DFT results

Q: What does r²SCAN+rVV10 give for BaInAsTe [P21/c]?
A: The net spin moment is 0.00 μB/atom.

Task: estimate the DFT (r2SCAN) result for scandium orthoborate [#15].
Answer: crystal density 3.64 g/cm3 and crystal binding energy relative to isolated atoms 7.00 eV per atom
Experiment gives ScBO3 (calcite type, R-3c) a density of 3.45 g/cm³.

Q: What does hybrid DFT (HSE06) give for Zn$_4$P$_6$N$_{12}$S [#217]?
A: The calculated band gap is 5.83 eV.

Q: What does DFT (r2SCAN) give for a (2 1 0)-oriented Pb$_6$BiCuTi$_{16}$O$_{40}$ surface [#1]?
A: The E$_{surf}$ is 0.48 J m⁻².

Q: What does r²SCAN+rVV10 give for MnSn2S2Cl2 [C2/m]?
A: The bulk modulus K is 26 GPa.

Task: estimate the DFT (r2SCAN) result for Lu$_{15}$AgTi$_{16}$O$_{56}$ [#12].
Answer: ΔE$_f$ -3.48 eV per atom

Q: What does DFT (r2SCAN) give for a (10$\bar{1}$2)-oriented AcAl$_2$ surface [#191]?
A: The E$_{surf}$ is 1.15 J m⁻².

Q: What does hybrid DFT (HSE06) give for bismuth trioxide [#5]?
A: The calculated band gap is 3.45 eV.
In experiments on Bi2O3 (α, monoclinic, P21/c), the band gap is 2.85 eV.

Q: What does an optimally tuned hybrid (PBE-based) give for anti-K2NiF4-type Ba$_4$Sb$_2$O?
A: The optimally tuned α$_{SR}$ is 30.2 % and the WF spread Ω for the orbital used to tune the hybrid is 4.83 Å².

Q: What does DFT (r2SCAN) give for GaTi$_2$CO$_2$ [#166]?
A: The shear modulus is 96 GPa and the Young's modulus E is 225 GPa.

Task: estimate the DFT-PBEsol result for SrRh$_3$O$_6$ [#11] (remark: the magnetic order is undecided).
Answer: net spin moment 0.04 μB/atom

Q: What does DFT (r2SCAN) give for the C interstitial in Tm$_3$Ni$_6$Al$_2$ [#229] (remark: 4f moments left out)?
A: The E$_{bind}$ (single C interstitial) is 0.43 eV, the effective volume of one added carbon atom is -5.3 Å³ and the net cell magnetic moment change ΔM for one added C atom is 0.00 Bohr magnetons.